Calculated properties

Crystal, Space group, Theory, Result
Cd2HgC3N6, C2/m, HSE06, volumetric mass density 5.517 g/cm³; ⟨d_NN⟩ 1.521 Å; unit-cell edge length a 6.255 Å; lattice constant b 10.84 Å; c 5.274 Å; angle between the a and c axes of the conventional cell 113.3 degrees
Ti8Ru5Ir, P1, r2SCAN, volumetric mass density 8.722 g/cm³; ⟨d_NN⟩ 2.645 Å; unit-cell edge length a 5.329 Å; lattice constant b 6.907 Å; c 6.909 Å; mean Ir–neighbor distance (8 nearest neighbors) 2.683 Å
Au3TaSe2S2, Cmm2, HSE06, volumetric mass density 7.519 g/cm³; ⟨d_NN⟩ 2.433 Å; unit-cell edge length a 8.364 Å; lattice constant b 8.699 Å; c 6.034 Å; mean Se–neighbor distance (4 nearest neighbors) 2.576 Å
Ga6PNAs3Sb, Pm, r2SCAN, volumetric mass density 5.343 g/cm³; ⟨d_NN⟩ 2.287 Å; unit-cell edge length a 5.452 Å; lattice constant b 3.905 Å; c 11.82 Å; angle between the a and c axes of the conventional cell 90.00 degrees